DFT results

originally bare m-WO3(001) slab with 3.7 S atoms/nm² substituted on O sites, 1.08 nm² slab cell by r2SCAN+rVV10 (remark: from a provisional projection) -> mean S-W ICOHP for added S bonded to 1 W -8.45 eV, mean S-W bond order (ICOBI) for added S bonded to 1 W 2.00